Crystal, Space group, System, Method, Remark, Result, experiment
Ti2CoAl3, P-4m2, -, DFT (r2SCAN), -, density ρ 4.41 g/cm^3; energy relative to the most stable decomposition products 41 meV atom⁻¹; cohesive energy 4.61 eV per atom; density of states at the Fermi level 0.37 per eV per atom, -
B2 MgAg, Pm-3m, (110) surface, DFT (r2SCAN), -, work function Φ 4.09 eV, -
Au5Zn, C2/m, -, DFT (r2SCAN), -, mean atomic volume 16.9 Å^3/atom, -
monoclinic La3YS6, C2/m, -, hybrid DFT (HSE06), -, computed minimum direct band gap 2.87 eV; computed band gap including spin-orbit coupling 2.70 eV, -
gamma2-AuZn3, -, (111) face, DFT (r2SCAN), -, surface energy σ 0.97 J/m2, -
triclinic Rb2MgZn2Si2H10, P-1, (01-1) face, DFT (r2SCAN), -, VBM depth below vacuum 5.44 eV, -
tetragonal CaMn2Ga2C, P4/mmm, -, DFT (r2SCAN), -, bulk modulus B 101 GPa, -
monoclinic TaNi2Pd, P21/m, -, DFT (r2SCAN), -, energy relative to the most stable decomposition products 56 meV atom⁻¹; density of states at the Fermi level 0.49 per eV per atom, -
Na2MgSiTe4, I-4, -, hybrid DFT (HSE06), -, mean atomic volume 34.8 Å^3/atom, -
zinc blende InBi, -, -, r2SCAN+rVV10, -, computed bandgap energy 0.00 eV, -
monoclinic Li12HgCd5S12, C2, -, "the study of doping limits (r2SCAN+rVV10, against HSE06's band edges)", -, E_CBM − E_pin for n-type doping 0.83 eV; p-type Fermi-level pinning energy above the valence-band maximum 0.90 eV; lower of the n-type and p-type doping limits 0.83 eV, -
Hf2Se3, Fddd, -, DFT (r2SCAN), -, formation energy per atom -1.43 eV per atom, -
monoclinic Cu2Ni2Mo3O12, C2/c, -, r2SCAN+U, -, maximum local magnetic moment 1.71 μB; μ_0M_s 0.00 T; energy by which FM order is favored over the best competing order -2 meV per magnetic atom, -
tetragonal CsMo14Bi4, P4/mmm, (001) face, DFT (r2SCAN), -, surface energy σ 0.22 J/m2, -
SrCaSiO4, P21/c, -, hybrid DFT (HSE06), -, computed bandgap energy 6.42 eV, -
hexagonal VRu3Ir3, P63/m, (21-30) face, DFT (r2SCAN), -, surface energy σ 3.10 J/m2, -
cubic Ba4HfBi4, P-43n, (110) face, r2SCAN+rVV10, -, surface energy σ 0.81 J/m2, -
rhombohedral TiVMoN3, R3, -, DFT (PBEsol), -, density ρ 7.14 g/cm^3; energy relative to the most stable decomposition products 7 meV atom⁻¹; density of states at the Fermi level 0.09 per eV per atom, -
rhombohedral LiTbSe2, R-3m, -, DD-r2SCANH, 4f levels left out, energy by which the lowest direct gap exceeds the band gap with the DD-r2SCANH functional 1.20 eV, -
Ca6VMo5O24, P-1, -, r2SCAN+U, -, modulus of rigidity (G) 40 GPa; Young's modulus 104 GPa, -
monoclinic NaPtAsS2, P21, -, DFT (r2SCAN), -, "electron density-of-states effective mass 1.65 m_0; m*_DOS,h 2.66 m_0; averaged hole mass from the r2SCAN meta-GGA 1.05 m_0; smallest splitting between the lowest and next conduction bands near the conduction band minimum 0.69 eV; smallest principal value of the conduction-band effective mass tensor 0.45 m_0; maximum directional electron effective mass 1.07 m_0", -
CuNi4O5, C2/m, -, r2SCAN+U, -, modulus of rigidity (G) 93 GPa; Young's modulus 242 GPa, -
tetragonal PdSe, P42/mmc, (101) face, DFT (r2SCAN), -, ΔE_ads of undissociated CH4 at the r²SCAN level -0.23 eV, -
monoclinic Fe2Al3, C2/m, (112) face, DFT (r2SCAN), -, work function Φ 4.44 eV, -
hexagonal NaSc2S3, P63/mmc, (20-21) face, DFT (r2SCAN), -, surface energy σ 0.76 J/m2, -
monoclinic Rb3Pd9Ge4Si2, Cm, -, DFT (r2SCAN), -, density ρ 7.56 g/cm^3; energy relative to the most stable decomposition products 33 meV atom⁻¹; cohesive energy 4.03 eV per atom; density of states at the Fermi level 0.17 per eV per atom, -
monoclinic SbAsO3, P21/c, -, hybrid DFT (HSE06), -, computed bandgap energy 4.33 eV, -
hexagonal Ti2Ge, P63/mmc, -, DFT (r2SCAN), -, computed bandgap energy 0.00 eV, -
orthorhombic Sr4GeTe2, Pnma, -, r2SCAN+rVV10, -, formation energy per atom -1.33 eV per atom, -
tetragonal Li3MoO4, I-42m, -, r2SCAN+U, -, density ρ 4.16 g/cm^3; energy relative to the most stable decomposition products 65 meV atom⁻¹, -
GeSe, Pmmn, -, r2SCAN+rVV10, -, density ρ 4.74 g/cm^3; energy relative to the most stable decomposition products 48 meV atom⁻¹; cohesive energy 3.58 eV per atom, "GeSe (Pnma): cohesive energy 642 kJ/mol (heats of formation); GeSe (orthorhombic, Pnma): density 5.6 g/cm³ (298 K)"
tetragonal SmOI, P4/nmm, -, DFT (r2SCAN), -, modulus of rigidity (G) 18 GPa; Young's modulus 45 GPa, -